PBEsol gives Zn<sub>3</sub>MgBa<sub>2</sub>Si<sub>4</sub> (P-4m2) an electronic DOS in a window of about ±0.4 eV centered on the Fermi energy of 0.259 states/eV per atom.

SevenNet-0 (machine-learned potential) gives the (100) face of ordered Hg<sub>0.4</sub>Zn<sub>0.6</sub>Se (Imm2) (thickness t = 8.2 Å) a surface energy per unit area of 0.21 J/m^2.

HISS predicts that the (10-10) face of Ni<sub>3</sub>SrGe<sub>2</sub> (P6<sub>3</sub>/mmc) (thickness t = 3.5 Å) has a calculated E<sub>gap</sub> of 0.00 eV.

LDA predicts that the (10-10) face of Zn<sub>3</sub>AuMg<sub>4</sub> (R-3m) (thickness t = 4.0 Å) has a vacuum work function of 3.75 eV.

rev-vdW-DF2 gives the Ta<sub>Nb</sub> defect (site 2 of 4) in NbGeC<sub>2</sub> (P3m1) (25% Ta-doped) an electronic DOS in a window of about ±0.4 eV centered on the Fermi energy of 0.321 states/eV per atom.

PBEsol gives a (110) slab of PtCo<sub>2</sub> (roughly 7 Å in thickness, a {100} face of the cubic parent, outermost cobalt substituted with iron) a vacuum work function of 5.04 eV.

r²SCAN predicts that As substituting for Se (site 4 of 4) in a sheet of Ge6SnSe8 (1 in 16) has a calculated maximum gap around the Fermi energy of 0.408 eV and a calculated occupied-unoccupied gap of 0.408 eV.

HSE06 predicts that the Pd<sub>Pt</sub> defect in NiPtCa<sub>2</sub>N (P4/mmm) (on 1 of 6 sublattice sites) has a substitution energy of 0.23 eV.

PBEsol+DMFT predicts that Ga substituting for Zr in Hf2Zr2VS10 (C2/m) (1 in 4) has a maximum long-time d-shell magnetic moment in the paramagnetic phase of 1.077 μB and a largest instantaneous d-shell magnetic moment of 1.909 μB.

r2SCAN+D3(BJ) predicts that the Ru<sub>Ta</sub> defect in Ta<sub>2</sub>Ba<sub>4</sub>O<sub>9</sub> (P6<sub>3</sub>/m) (on 1 of 4 sublattice sites) has a net μ<sub>spin</sub> per cell of 3 μB and a max. atomic spin moment m<sub>s</sub> of 1.646 μB.

r²SCAN predicts that HfAuAl (P-62m) has a volume of 18.2 Å^3/atom.

PET-OMat-S (machine-learned potential) gives P substituting for Se in wurtzite MgSe (P63mc) (1 in 24) a substitution energy of 2.06 eV.

r2SCAN+D3(BJ) gives GeAsSe (C2/m) an enthalpy of formation of -0.14 eV per atom.

r²SCAN gives the (100) face of AlHf<sub>2</sub>Si<sub>2</sub> (Immm) (thickness t = 9.6 Å) an electronic DOS in a window of about ±0.2 eV centered on the Fermi energy of 0.457 states/eV per atom.

r²SCAN predicts that NiTa<sub>6</sub>Ge<sub>2</sub> (P-62m) (remark: doubtful: the average over energy may be far from the value at the Fermi level itself, and can even change the other way) has an electronic DOS in a window of about ±0.4 eV centered on the Fermi energy of 0.530 states/eV per atom.

TM gives the Al<sub>S</sub> defect in GaS (gallium(II) sulfide) (R-3m) (on 1 of 26 sublattice sites) a net μ<sub>spin</sub> per cell of 1 μB and a max. atomic spin moment m<sub>s</sub> of 0.077 μB.